1. Mg3Sn2O7 (Cmc21), 119Sn Mössbauer spectrum: r²SCAN isomer shift against CaSnO3 or SnO2 (Sn) 0.11 mm/s, quadrupole splitting (Sn) -0.38 mm/s, field gradient Vzz (Sn) 4.08 ×10²¹ V/m², field gradient's asymmetry (Sn) 0.86